formula & space group & system & method & remark & result \\
\hline
amorphous InGaZnO4 & - & O atom (bonded to 1 Ga and 2 Zn at 1.83 to 1.93 Å), defect-free, quenched sample 6 & LAK on r²SCAN geometries & such values missed their lab check; a learned potential made the glass & C_Q(¹⁷O) 2.59 MHz \\
amorphous indium gallium zinc oxide with an atomic ratio of In:Ga:Zn = 1:3:2 & - & O atom (bonded to 3 Ga and 1 Zn; 3.05 Å from the defect) at an O vacancy (charge +2; the missing O was bonded to 2 In, 1 Ga and 1 Zn; nearest metals In at 2.1 Å, Ga at 2.2 Å, Zn at 2.5 Å, Zn at 3.6 Å and In at 3.6 Å) & r2SCAN & such values missed their lab check; a learned potential made the glass & C_Q(¹⁷O) -3.82 MHz; quadrupolar asymmetry parameter η$_Q$ 0.50 \\
β-Si3N4 & P63/m & As on Si's site, charge -2, spin 1/2, about C1 symmetry, nucleus: Si with 4 N at 1.71 to 1.77 Å, 3.11 Å from the atom with the most spin & PBEsol on HSE06 geometries & this charge is never the stable one; the isotropic part lacks core polarization & isotropic hyperfine constant a(²⁹Si) -18.3 MHz; ²⁹Si anisotropic HFCC A$_{aniso}$ (A∥ = A$_{iso}$ + 2A_aniso) -1.05 MHz \\
rutile TiO2 with 4 In for Ti and 2 O vacancies in 8 formula units & - & lowest arrangement found, stress-free, space group Imma & r²SCAN+rVV10 & not checked against measurements; the rutile cell is probably only metastable & CN_eff(Ti) 4.5; Δr$_{max}$(Ti) from the ideal site 0.22 Å; Δr$_{max}$(O) from the ideal site 0.28 Å \\